Simulation summary

compound	symmetry	method	mean electron mass [electron masses]
CdZn3Se3Te	R3m	DFT-PBEsol	0.07